Calculated properties

DFT-PBEsol gives the bismuth scandium aluminum oxide BiScAl2O6 (space group I-42m, tetragonal) an enthalpy of formation of -2.65 eV per atom.
rSCAN gives the silver vanadium niobium oxide Ag2VNbO6 (space group Fm-3m, cubic) an enthalpy of formation of -1.82 eV per atom.